DFT results

Compound & Space group & Case & Functional & Remark & Highest-frequency Γ mode without LO–TO splitting [1/cm] \\
\hline
InTlSeCl6 & I-4 & keeping the TlInSeBr6 lattice & r2SCAN & without LO-TO splitting & 271 \\